DFT results

| Compound | System | Functional | Remark | Segregation energy ΔE_seg from a bulk Mo substitutional site (negative if bound) [eV] |
|---|---|---|---|---|
| Mg in bcc Mo at the Σ = 3 symmetric tilt boundary, GB plane (111), rotation axis [11̄0] | solute on the Mo site 1.9 Å away from the interface plane, boundary area of 0.69 nm² per solute atom | r2SCAN | this method missed its lab check | -0.24 |